compound  symmetry  functional  a [Å]  b lattice parameter [Å]  c lattice constant [Å]
In6P5Sb  P1  DFT (PBEsol)  4.222  8.471  9.472